a positively charged hydrogen interstitial bound to O at the 180° domain wall on the (11-20) plane of wurtzite ZnO (wall: armchair IDB, defect charge: +1, wall area per defect: 116 Å²) was studied in HSE06 on r2SCAN+rVV10 geometries (remark: not checked against measurements; the defect partly reverses its neighbours; uncorrected for its images' field, which can attract the wall), where its energy of attraction between the defect and the domain wall (negative if they repel) equals 0.286 eV and its abs(ΔE) between the two domains equals 0.000 eV.

the gas-phase dissociative ionization e⁻ + Hf(iPr)Cl3 → HfCl3⁺ + iPr + 2 e⁻ was studied in PBE0-D3(BJ)//ωB97X-D3(BJ) (remark: not checked against measurements), where its thermodynamic threshold (T = 0 K) equals 10.68 eV.